DFT results

baddeleyite-type hafnium(IV) oxide, Hf-site Ru, μ_tot(q = -1) = 1 μB, μ_tot(q = -2) = 0 μB by HSE (remark: such values missed their lab check) → emission width at 0 K (electron capture at charge -1) 0.50 eV
β-trisilicon tetranitride (#176), Si-site Bi, overall spin moment 1 μB when the defect charge is 0, 0 μB when it is -1, metastable arrangement when it is 0 by HSE (remark: it has rearranged away from the named sites; one charge is never the lowest (negative U); such values missed their lab check) → emission width at 0 K (electron capture at charge 0) 0.66 eV, emission width at 0 K (hole capture at charge -1) 0.61 eV
4H-SiC (P63mc), interstitial Ti, net spin 2 μB at charge +2 and 3 μB at charge +1 by HSE (remark: such values missed their lab check) → emission width at 0 K (electron capture at charge +2) 0.36 eV, emission width at 0 K (hole capture at charge +1) 0.39 eV